Computed values

r2SCAN run on orthorhombic AlAuDy [#62] finished: lightness (L*) = 78, CIELAB a* = 3, CIELAB b* (+ yellow, − blue) = 8, chroma in the CIE L*a*b* colour space = 8